DFT-r2SCAN gives Ba2SrAlGe2 in Ibam, no. 72 a magnitude of C_Q(Sr) of 39.1 MHz, a highest nuclear quadrupole resonance frequency of strontium of 6.40 MHz, a V_zz(Al) of 0.05 ×10²¹ V/m², an Al-site field-gradient asymmetry parameter of 0.09, a magnitude of C_Q(Al) of 0.193 MHz and a highest nuclear quadrupole resonance frequency of aluminum of 0.058 MHz.
DFT-r2SCAN gives CeIr2Zn20 in Fd-3m, no. 227 a saturation magnetic polarisation J_s of 0.028 T and a spin polarization at E_F of 38 %.
r2SCAN+U gives Mn2V2O7 in P21/c, no. 14 a stiffness coefficient c11 of 153 GPa, a stiffness coefficient c12 of 74.6 GPa, a stiffness coefficient c13 of 64.9 GPa, a stiffness coefficient c22 of 137 GPa, a stiffness coefficient c23 of 58.9 GPa and a stiffness coefficient c33 of 119 GPa.
r2SCAN+rVV10 predicts that C12H17MnN3 in P-1, no. 2 has a volume per atom of 8.8 Å³/atom.
DFT-r2SCAN predicts that V4Al2CN in P-3m1, no. 164 has a ⟨V_Bader⟩(V) of 10.3 Å³, a ⟨V_Bader⟩(Al) of 16.1 Å³, a ⟨V_Bader⟩(C) of 10.2 Å³ and a ⟨V_Bader⟩(N) of 9.5 Å³.
DFT-HSE06 gives CaRuCl6 in C2/m, no. 12 a computed VBM–CBM gap of 1.90 eV.
DFT-r2SCAN predicts that La6AsO12 in R-3, no. 148 has a partial DOS of La 5d states at E_F per eV and La atom of 0.039, a partial DOS of La 4f states at E_F per eV and La atom of 0.038, a partial DOS of As 4s states at E_F per eV and As atom of 0.00, a partial DOS of As 4p states at E_F per eV and As atom of 0.001 and a partial DOS of O 2p states at E_F per eV and O atom of 0.70.
r2SCAN+rVV10 gives C28H28CdCl2N8 in P-1, no. 2 a mean Bader effective charge Q_B of Cd of 1.29 e, a mean Bader effective charge Q_B of C of 0.29 e, a mean Bader effective charge Q_B of N of -1.31 e, a mean Bader effective charge Q_B of H of 0.09 e and a mean Bader effective charge Q_B of Cl of -0.75 e.
r2SCAN+rVV10 gives C7H19Cl2N3OPtS in Cc an electron m* (∥ c) of 1.5 m_0 and an effective electron mass along a* of 20 m_0.
DFT-r2SCAN predicts that CuInGa in P42/mmc has a plasma frequency of 8.40 eV, a Fermi-surface rms average of v_F of 12.7 ×10⁵ m/s, a product of electrical resistivity ρ and carrier mean free path λ of 9.18 ×10⁻¹⁶ Ω m², a min. plasma freq. of 8.36 eV, a largest intraband plasma frequency of 8.42 eV and a ρλ product along the best axis of 9.10 ×10⁻¹⁶ Ω m².
DFT-r2SCAN gives ScAu8 in I4/mmm, no. 139 a plasma frequency of 5.19 eV, a Fermi-surface rms average of v_F of 6.81 ×10⁵ m/s, a product of electrical resistivity ρ and carrier mean free path λ of 13.4 ×10⁻¹⁶ Ω m², a min. plasma freq. of 4.95 eV, a largest intraband plasma frequency of 5.62 eV and a ρλ product along the best axis of 12.0 ×10⁻¹⁶ Ω m².
DFT-r2SCAN gives La3CdAlS7 in P63, no. 173 a conduction-band density-of-states effective mass of 2.0 m_0, a CB effective density of states at 300 K of 6.9e+19 per cm³, an energy difference between the first and second conduction bands of 0.20 eV, a hole effective mass m_p* of 2.4 m_0, a valence band DOS mass of 4.0 m_0 and a N_v at 300 K of 2e+20 per cm³.
DFT-r2SCAN gives TaWB in Cmcm a volume per atom of 12.8 Å³/atom.
DFT-r2SCAN gives Zr6AlP2 in P-62m, no. 189 an optical reflectivity R at 450 nm of 43 %, an optical reflectivity R at 550 nm of 57 %, an optical reflectivity R at 633 nm of 63 % and an optical reflectivity R at 650 nm of 63 %.
DFT-r2SCAN gives BaYF5 in P-1, no. 2 a computed VBM–CBM gap of 7.92 eV.
DFT-r2SCAN gives MgRh3In2 in P4/mmm, no. 123 a ΔE_f of -0.56 eV atom⁻¹.